Calculated properties

Calculations on the reaction Si-C + HBr → Si-Br + H-C of one molecule with one Si-C bond in hydrogenated amorphous silicon carbonitride (SiCN:H) with 39% H (modelled as Si36N22C28H54) (at one 1.92 Å bond picked for a low transition state, with the attacked Si bonded to 2 N and 2 C, and the leaving C to 1 H and 3 Si at angles of 93°, 102° and 146° to the bond) with transition-state theory on r²SCAN+rVV10 (remark: not checked against measurements; the glass is a bond-switching model; the highest of 2 saddles; no tunnelling or back reaction) yield a log10 of the pre-exponential factor in s⁻¹ at 900 °C, including the zero-point contribution of 12.8.